- Mg at the Σ17 (410)[001] symmetric tilt grain boundary in fcc Cu, 1.26 solute atoms/nm²: RPBE (remark: the same calculation in r2SCAN missed its lab check) segregation energy at the most favorable segregation site, referenced to the lowest-energy bulk Cu site (negative means segregation is favorable) -0.85 eV